formula & symmetry & case & functional & volume per atom [A^3/atom] \\
\hline
HfTi3 & Cmcm & - & r2SCAN meta-GGA & 18.6 \\
MgCd3Te3Se & R3m & - & r2SCAN meta-GGA & 33.1 \\
TlAlSSe & Pm & - & vdW-DF2 & 30.0 \\
BaInSr$_2$ & No. 99 & - & r2SCAN+SOC & 47.3 \\
Cd$_2$SSe$_4$Zn$_3$ & No. 8 & - & GGA-PBEsol & 23.8 \\
As$_3$P & No. 2 & - & vdW-DF2 & 26.8 \\
MnCd3Se4 & P-42m & - & HSE06 hybrid DFT & 28.2 \\
Al$_4$Ga$_3$Y$_2$Zn & No. 115 & - & r2SCAN+SOC & 18.9 \\
ordered Hg$_{0.75}$Zn$_{0.25}$Te & No. 38 & at a pressure of 2 GPa & HISS & 31.7 \\
Al$_4$CuTi & No. 123 & - & r2SCAN+SOC & 17.9 \\
LiCu2VS4 & P-42m & - & PET-OMat-S (machine-learned potential) & 21.6 \\
NbNi$_5$ & No. 189 & - & HSE06 hybrid DFT & 11.5 \\
AlSbSeSi & No. 156 & - & rev-vdW-DF2 & 27.3 \\
Be$_2$CdTe$_5$Zn$_2$ & No. 160 & - & GGA-PBEsol & 26.7 \\
CNNb$_2$Ta$_2$ & No. 156 & (0001) plane strained biaxially by +1% & optB86b-vdW & 13.9 \\
Al$_2$BN$_3$ & No. 9 & (100) plane strained biaxially by +1% & PET-MAD-S 1.6 (machine-learned potential) & 8.9 \\